Simulation summary

According to r2SCAN meta-GGA, a Σ = 9 (114) coincidence site lattice boundary in pure copper has a boundary energy γ of 0.732 J/m^2, a GB excess volume of 0.153 angstrom and a RA product of 0.111 fΩ m².